ZrHf2TiO8 (C222) was studied in DFT (LDA) (remark: doubtful: it includes the strain energy of another functional's geometry), where its energy of mixing from ZrTi3O8 and ZrHf3O8 in the C222 structure equals 12.68 meV/atom.
Within PBE+U, the zirconium hafnium titanium oxide ZrHfTi₂O₈ (P2) is found to have an energy of mixing from ZrTi3O8 and ZrHf3O8 in the C222 structure of 7.711 meV/atom.